Calculated properties

With r2SCAN+rVV10, we obtain for Y2CaSe4 [Cmcm, No. 63] a shortest Y–Se bond length of 2.78 angstrom and a shortest Ca–Se bond length of 2.88 angstrom.
Calculations on Ir6MoTa [P4/mmm, No. 123] with r2SCAN yield a volume-normalised absorption cross-section of a small spherical particle in water over 400–700 nm of 6.8 μm²/μm³ and a volume-normalised absorption cross-section of a small spherical particle in water over 700–1350 nm of 2.7 μm²/μm³.